First-principles data

## Ga4La2Sr [Immm]
r2SCAN results
real part of the dielectric constant at a wavelength of 633 nm: 3.1
Im(ε) at 633 nm: 19

## Al12Ir6Ca [R-3m]
r2SCAN results
Im ε_inter at ħω = 3 eV: 14
Im ε_inter at ħω = 5 eV: 9.4

## anorthite (Al2CaSi2O8) [P-1]
r2SCAN results
⟨V_Bader⟩(Ca): 12.8 Å³
⟨V_Bader⟩(Al): 3.5 Å³
⟨V_Bader⟩(Si): 2.8 Å³
⟨V_Bader⟩(O): 17.7 Å³

## Mo6DyS8 Chevrel phase
r2SCAN results
unscreened Drude ħω_p: 1.48 eV
minimum Drude plasma frequency over polarization directions: 1.00 eV
lowest bulk plasmon energy: 21.70 eV
αs (opaque sample): 60 %
visible transmittance T_vis at a film thickness of 10 nm: 25 %
hyperbolic window width: 0.00 eV

## Hf3Po2 [I4/mmm]
r2SCAN+rVV10 results
λ at the reflectance dip: 600 nm
reflectivity at the dip wavelength: 37 %

## Cs2Li2PaSe4 [C2/m]
r2SCAN+rVV10 results
second-order elastic constant C44: 12.2 GPa
second-order elastic constant C55: 17.0 GPa
second-order elastic constant C66: 24.2 GPa
second-order elastic constant C15: 0.4 GPa
second-order elastic constant C25: 0.2 GPa
second-order elastic constant C35: 3.7 GPa

## Co2Fe [P2/m]
r2SCAN results
electron occupation of the 3d subshell per iron atom: 6.7
occupied Fe 3d band center relative to the Fermi level: -3.04 eV
electron occupation of the 3d subshell per cobalt atom: 7.7
occupied Co 3d band center relative to the Fermi level: -3.19 eV

## Ir2Mg3Sr [P6/mmm]
r2SCAN results
electron occupation of the 5d subshell per iridium atom: 8.7
occupied Ir 5d band center relative to the Fermi level: -2.16 eV